Simulation summary

[HSE] WNbCSn (No. 187): atomic volume = 15.1 Å³ per atom